Computed values

Ir3MoTi4 (#139) by PBEsol with spin–orbit coupling => rms Fermi velocity 0.35 ×10⁶ m/s, logarithmic moment ω_ln of the Eliashberg function 15 meV, ħω̄_2 20 meV, product λ⟨ω²⟩ of electron-phonon coupling strength and mean-square phonon energy 180 meV², phonon energy at which the cumulative electron-phonon coupling λ(ω) reaches half its total 13 meV, ħω_max 43 meV
hcp aluminium (#194) by DFT (r2SCAN) => rms Fermi velocity 1.61 ×10⁶ m/s, logarithmic moment ω_ln of the Eliashberg function 24 meV, ħω̄_2 29 meV, product λ⟨ω²⟩ of electron-phonon coupling strength and mean-square phonon energy 370 meV², phonon energy at which the cumulative electron-phonon coupling λ(ω) reaches half its total 28 meV, ħω_max 42 meV
As3Se2 (#166) by DFT (r2SCAN) => rms Fermi velocity 0.48 ×10⁶ m/s, logarithmic moment ω_ln of the Eliashberg function 9.2 meV, ħω̄_2 13 meV, product λ⟨ω²⟩ of electron-phonon coupling strength and mean-square phonon energy 87 meV², phonon energy at which the cumulative electron-phonon coupling λ(ω) reaches half its total 10 meV, ħω_max 36 meV
Hf6RhSb2 (#189) by DFT (r2SCAN) => rms Fermi velocity 0.45 ×10⁶ m/s, logarithmic moment ω_ln of the Eliashberg function 12 meV, ħω̄_2 14 meV, product λ⟨ω²⟩ of electron-phonon coupling strength and mean-square phonon energy 71 meV², phonon energy at which the cumulative electron-phonon coupling λ(ω) reaches half its total 11 meV, ħω_max 25 meV
Ni2SbZr (#194) by PBEsol with spin–orbit coupling => rms Fermi velocity 0.27 ×10⁶ m/s, logarithmic moment ω_ln of the Eliashberg function 15 meV, ħω̄_2 18 meV, product λ⟨ω²⟩ of electron-phonon coupling strength and mean-square phonon energy 130 meV², phonon energy at which the cumulative electron-phonon coupling λ(ω) reaches half its total 15 meV, ħω_max 30 meV
Pt2RhSn (#123) by DFT (r2SCAN) => rms Fermi velocity 0.32 ×10⁶ m/s, logarithmic moment ω_ln of the Eliashberg function 12 meV, ħω̄_2 14 meV, product λ⟨ω²⟩ of electron-phonon coupling strength and mean-square phonon energy 76 meV², phonon energy at which the cumulative electron-phonon coupling λ(ω) reaches half its total 12 meV, ħω_max 25 meV
Al4Au3GaLa2 (#115) by PBEsol with spin–orbit coupling => rms Fermi velocity 0.61 ×10⁶ m/s, logarithmic moment ω_ln of the Eliashberg function 11 meV, ħω̄_2 18 meV, product λ⟨ω²⟩ of electron-phonon coupling strength and mean-square phonon energy 120 meV², phonon energy at which the cumulative electron-phonon coupling λ(ω) reaches half its total 11 meV, ħω_max 40 meV
PtSbSr (#187) by DFT (r2SCAN) => rms Fermi velocity 0.72 ×10⁶ m/s, logarithmic moment ω_ln of the Eliashberg function 8.3 meV, ħω̄_2 10 meV, product λ⟨ω²⟩ of electron-phonon coupling strength and mean-square phonon energy 56 meV², phonon energy at which the cumulative electron-phonon coupling λ(ω) reaches half its total 7.3 meV, ħω_max 24 meV
Ge2Hf3 (#127) by PBEsol with spin–orbit coupling => rms Fermi velocity 0.34 ×10⁶ m/s, logarithmic moment ω_ln of the Eliashberg function 14 meV, ħω̄_2 16 meV, product λ⟨ω²⟩ of electron-phonon coupling strength and mean-square phonon energy 110 meV², phonon energy at which the cumulative electron-phonon coupling λ(ω) reaches half its total 14 meV, ħω_max 31 meV
SnSr (#63) by PBEsol with spin–orbit coupling => rms Fermi velocity 0.47 ×10⁶ m/s, sum of the spin-up and spin-down DOS at the Fermi energy 0.45 per eV per atom, electron–phonon mass-enhancement parameter λ 0.26, λ_tr 0.27, λ_tr-weighted median phonon energy 11 meV, phonon energy at 50% accumulation of the 77 K electrical resistivity 9.8 meV
Ba5Ga5Sn (#187) by PBEsol with spin–orbit coupling => rms Fermi velocity 0.47 ×10⁶ m/s, logarithmic moment ω_ln of the Eliashberg function 7.8 meV, ħω̄_2 9.9 meV, product λ⟨ω²⟩ of electron-phonon coupling strength and mean-square phonon energy 48 meV², phonon energy at which the cumulative electron-phonon coupling λ(ω) reaches half its total 7.7 meV, ħω_max 25 meV
Sn2Y (#63) by DFT (r2SCAN) => rms Fermi velocity 0.81 ×10⁶ m/s, logarithmic moment ω_ln of the Eliashberg function 11 meV, ħω̄_2 13 meV, product λ⟨ω²⟩ of electron-phonon coupling strength and mean-square phonon energy 74 meV², phonon energy at which the cumulative electron-phonon coupling λ(ω) reaches half its total 12 meV, ħω_max 23 meV
testibiopalladite (PdSbTe) by PBEsol with spin–orbit coupling => rms Fermi velocity 0.54 ×10⁶ m/s, logarithmic moment ω_ln of the Eliashberg function 11 meV, ħω̄_2 13 meV, product λ⟨ω²⟩ of electron-phonon coupling strength and mean-square phonon energy 63 meV², phonon energy at which the cumulative electron-phonon coupling λ(ω) reaches half its total 10 meV, ħω_max 22 meV
CrB-type AlHf by PBEsol with spin–orbit coupling => rms Fermi velocity 0.52 ×10⁶ m/s, logarithmic moment ω_ln of the Eliashberg function 13 meV, ħω̄_2 18 meV, product λ⟨ω²⟩ of electron-phonon coupling strength and mean-square phonon energy 140 meV², phonon energy at which the cumulative electron-phonon coupling λ(ω) reaches half its total 12 meV, ħω_max 50 meV
L21 InPd2Tm by DFT (r2SCAN) => rms Fermi velocity 0.78 ×10⁶ m/s, logarithmic moment ω_ln of the Eliashberg function 8.0 meV, ħω̄_2 9.9 meV, product λ⟨ω²⟩ of electron-phonon coupling strength and mean-square phonon energy 50 meV², phonon energy at which the cumulative electron-phonon coupling λ(ω) reaches half its total 8.5 meV, ħω_max 19 meV
CoGa3 (#136) by DFT (r2SCAN) => rms Fermi velocity 0.44 ×10⁶ m/s, logarithmic moment ω_ln of the Eliashberg function 11 meV, ħω̄_2 14 meV, product λ⟨ω²⟩ of electron-phonon coupling strength and mean-square phonon energy 91 meV², phonon energy at which the cumulative electron-phonon coupling λ(ω) reaches half its total 10 meV, ħω_max 41 meV